Calculated properties

When aqueous [Ge(HO2)3(OH)3]²⁻ (octahedral, singlet, ligand bound by 3 O, protonated at O ×3; ligand, in any protonation state: peroxide) is calculated with ωB97M-V/SMD//B3LYP-D4 with no outer waters, the IAO-derived charge on the germanium atom is 1.62 e, the average IAO charge per HO₂ ligand is -0.68 e, the average intrinsic atomic orbital (IAO) charge per OH ligand is -0.53 e and the charge of the most positive hydrogen atom in the intrinsic atomic orbital basis is 0.387 e.

We ran ωB97M-V/SMD//B3LYP-D4 with no outer waters on Ge(HO₂)(OH)₄⁻ (aq) (trigonal bipyramidal, singlet, ligand bound by 1 O, protonated at O; ligand, in any protonation state: peroxide) and found that its IAO-derived charge on the germanium atom is 1.70 e, its sum of IAO partial charges over the atoms of the HO₂ ligand is -0.65 e, its average intrinsic atomic orbital (IAO) charge per OH ligand is -0.51 e and its charge of the most positive hydrogen atom in the intrinsic atomic orbital basis is 0.401 e.

When [Ge(C₂H₃O₂)(OH)₅]²⁻ in aqueous solution (octahedral, singlet, ligand bound by 1 carboxyl O; ligand, in any protonation state: acetate) is calculated with ωB97M-V/SMD//B3LYP-D4 with no outer waters, the IAO-derived charge on the germanium atom is 1.64 e, the intrinsic atomic orbital charge on the acetate ligand is -0.71 e, the average intrinsic atomic orbital (IAO) charge per OH ligand is -0.59 e and the charge of the most positive hydrogen atom in the intrinsic atomic orbital basis is 0.378 e.

When Ge(C₆H₅O₇)(OH)₂(H₂O)⁻ (aq) (octahedral, singlet, ligand bound by 1 alcohol O and 2 carboxyl O, protonated at carboxyl O; ligand, in any protonation state: citrate) is calculated with ωB97M-V/SMD//B3LYP-D4 with no outer waters, the IAO-derived charge on the germanium atom is 1.69 e, the intrinsic atomic orbital charge on the citrate ligand is -1.89 e, the average intrinsic atomic orbital (IAO) charge per OH ligand is -0.50 e, the intrinsic atomic orbital (IAO) charge of the aqua ligand is 0.21 e and the charge of the most positive hydrogen atom in the intrinsic atomic orbital basis is 0.442 e.